DFT results

## Al1 In1 O3 (space group #161), +0.75% strain applied along the [1$\bar{1}$00] axis
PBEsol results
m$_h$* (harmonic average over directions): 2.820 m_e
strain energy: 0.473 meV per atom
σ$_{uniaxial}$ (tensile > 0): 2.167 GPa

## thallium lead iodide (space group #221)
revPBE results
m$_h$* (harmonic average over directions): 0.169 m_e
modulus of rigidity (Hill average): 5.01 GPa
Young's modulus (Voigt–Reuss–Hill average): 13.30 GPa
elastic stiffness c11: 30.31 GPa
elastic stiffness c12: 4.23 GPa

## tetragonal BaTiO3 (space group P4mm), at 5 GPa
PBE results
remark: doubtful
m$_h$* (harmonic average over directions): 1.162 m_e

## ordered Al$_{0.5}$Ga$_{0.5}$P (space group #115), under biaxial strain of -3% in the (001) plane
PBEsol results
m$_h$* (harmonic average over directions): 0.287 m_e
strain energy: 16.44 meV per atom
mean in-plane stress σ$_∥$ (positive = tensile): -4.412 GPa